Simulation summary

C<sub>2</sub>GaTi<sub>3</sub> [P6<sub>3</sub>/mmc], (0001) face, top layer Ti, then C and, on the other side, top layer Ga, then Ti by r²SCAN => avg. surface energy γ<sub>s</sub> 2.24 J/m^2, average tensile surface stress (τ<sub>11</sub> + τ<sub>22</sub>)/2 1.2 N/m
Cd<sub>2</sub>Mg<sub>2</sub>SeTe<sub>3</sub> [C2], Al<sub>Mg</sub> center, in the growth limit that most favours this defect by r²SCAN+rVV10 with HSE06 band edges => defect formation energy ΔH<sub>D</sub>,q (q = +1, E<sub>F</sub> = E<sub>V</sub>) -1.30 eV, defect formation energy ΔH<sub>D</sub>,q (q = 0, E<sub>F</sub> = E<sub>V</sub>) 0.99 eV, defect formation energy ΔH<sub>D</sub>,q (q = -1, E<sub>F</sub> = E<sub>V</sub>) 3.77 eV